DFT results

At the DFT (r2SCAN) level, HgSn2Pb3Te6 [Pm] shows a lattice parameter a of 7.888 Å, a cell parameter along the b axis of 4.514 Å and a c of 11.25 Å.
According to HSE12, Ti3NbHfC5 [R3m] has a N(E) within ~0.4 eV of EF of 0.149 states/eV per atom.
At the DFT (PBEsol) level, PtLaMg [P4/nmm] shows a N(E) within ~0.2 eV of EF of 0.659 states/eV per atom, an isotropic shear modulus μ (Hill approximation) of 17.49 GPa, a modulus of elasticity (Hill average) of 48.83 GPa, an elastic modulus C11 of 100.3 GPa, an elastic modulus C12 of 72.83 GPa and an elastic modulus C13 of 67.84 GPa.
According to DFT (r2SCAN), Au at the Zn position (site 4 of 5) in Zn5MgS3Se3 [Cm] (sublattice concentration 1/15) has a lattice parameter a of 14.69 Å, a cell parameter along the b axis of 3.919 Å, a c of 9.438 Å, an average nearest-neighbor distance at the 4-coordinate dopant site of 2.556 Å and a relative variation of the volume per atom of 0.634 %.